First-principles data

r2SCAN on HSE06 geometries gives an Ag_{Ga} center in wurtzite gallium nitride (charge +1, spin 3/2, about C3v symmetry, nucleus: Ga with 4 N at 1.94 to 1.95 Å, 5.52 Å from the atom with the most spin, mean of 3 alike) (remark: the isotropic part lacks core polarization; in a test radical the isotropic part was over 25% off the all-electron value) an isotropic hyperfine parameter a(⁶⁹Ga) of -4.36 MHz and a ⁶⁹Ga anisotropic hyperfine parameter b (A∥ = a + 2b) of 0.18 MHz.